Calculated properties

r²SCAN with semicore states run on amorphous InGaZnO4 quenched at 270 K/ps, O atom (bonded to 4 Zn at 1.91 to 2.08 Å), defect-free quenched configuration #2 (remark: such values missed their lab check; a learned potential made the glass) finished: ¹⁷O C_Q = 2.87 MHz